Crystal & Space group & Case & Theory & Maximum site-projected spin moment [μB] \\
\hline
rhombohedral MgCoO2 & R-3m, #166 & under an applied pressure of 4 GPa & r²SCAN & 2.564 \\